Calculated properties

tetragonal Gd2SbO4Br [No. 123] by r²SCAN+rVV10 => maximum atomic magnetic moment μ_max 6.80 Bohr magnetons, saturation magnetisation μ_0M_s 0.00 T, FM stabilisation energy against the most favourable competing order -1 meV per magnetic atom
monoclinic LiBe2F5 [No. 5] by r²SCAN+rVV10 => calculated band gap 8.09 eV
tetragonal Zn3BeTe4 [No. 121] by HSE06 => E_form -0.58 eV per atom
orthorhombic Cs2P2Se6 [No. 71] by r²SCAN+rVV10 => calculated lowest direct bandgap 1.19 eV
monoclinic Hg2Sb3I [No. 15] by r²SCAN+rVV10 => frequency of the lowest Γ-point optical mode 22 cm^-1, highest optical phonon frequency for q → 0 including the nonanalytic term 182 cm^-1, mean polar phonon frequency 48 cm^-1
tetragonal MnIr4 [No. 87] by r2SCAN => average volume per atom 14.0 Å^3/atom
trigonal AlGe2Se [No. 164] by r2SCAN => VB1–VB2 splitting at the VBM 0.00 eV, minimum energy separation to the next conduction band for states near the CBM 0.57 eV, minimum splitting between the top two valence bands near the VBM 0.00 eV, mean in-plane me* (r²SCAN) 0.44 mₑ
tetragonal ZrZnIn2 [No. 123] by PBEsol => net magnetic moment μ 0.00 μB/atom